First-principles data

DFT-r2SCAN run on MoP2 in No. 36, phosphorus-site nitrogen (N_P) (5-fold site), 1/24 substitution finished: a = 3.151 angstrom, b-axis length = 11.11 angstrom, length of lattice vector c = 4.980 angstrom, mean separation between the doped site and its nearest neighbour (NN) = 1.797 angstrom, relative variation of the volume per atom = -1.606 %
DFT-r2SCAN run on ScPd in No. 63 finished: a = 3.377 angstrom, b-axis length = 9.843 angstrom, length of lattice vector c = 4.477 angstrom, ρ = 6.758 g/cc, mean nearest-neighbour (NN) spacing = 2.691 angstrom, shortest interatomic distance = 2.691 angstrom
DFT-r2SCAN run on HfTiIr2Co2Zn2 in P-4m2 finished: a = 4.264 angstrom, length of lattice vector c = 6.065 angstrom
DFT-HSE06 run on KAgC2 in No. 123 finished: a = 4.314 angstrom, length of lattice vector c = 5.317 angstrom, ρ = 2.869 g/cc, mean nearest-neighbour (NN) spacing = 1.906 angstrom, shortest interatomic distance = 1.236 angstrom